Computed values

| crystal | space group | case | method | remark | highest-frequency Γ mode without LO–TO splitting [1/cm] |
|---|---|---|---|---|---|
| ordered Zn₀.₂Hg₀.₈S₀.₂Se₀.₂Te₀.₆ | Cm, monoclinic | constrained to the CdHg₄SSeTe₃ lattice | r2SCAN | without LO-TO splitting | 220 |
| Y6Ge3Se2S | C2/m | +1.5% biaxial strain in the (001) plane | PBEsol | without LO-TO splitting | 220 |
| Mg₃PdIr₂ | Cmmm, orthorhombic | - | PBEsol | without LO-TO splitting | 331 |
| Lu₂LiO₃H | Immm, orthorhombic | constrained to the LiLa₂O₃H lattice | r2SCAN | without LO-TO splitting | 1402 |
| Mg4LaAg | P4/mmm | on the lattice of Mg4ScAg | MACE-MPA-0 (machine-learned potential) | without LO-TO splitting | 251 |
| ordered Pb₂CdS₁.₅Se₁.₅ | C2/m, monoclinic | under uniaxial strain of +0.75% in the [010] direction | PBEsol | without LO-TO splitting | 209 |
| PdPtMgSi | F-43m, cubic | - | HSEsol | without LO-TO splitting | 320 |
| Au₂BaP₄ | Fddd, orthorhombic | - | PET-MAD-S 1.6 (machine-learned potential) | without LO-TO splitting | 444 |
| ordered MgSn₀.₅Si₀.₅N₂ | I-42m, tetragonal | under uniaxial strain of -3% in the [100] direction | PBEsol | without LO-TO splitting | 780 |
| PbSrC₄N₄S₄ | C2, monoclinic | constrained to the BaPbC₄N₄S₄ lattice | r2SCAN | without LO-TO splitting | 2076 |
| alpha-O | C2/m | at 4.5 GPa | r2SCAN+D3(BJ) | without LO-TO splitting | 1628 |
| In₄NAs₃ | Amm2, orthorhombic | - | r2SCAN | without LO-TO splitting | 438 |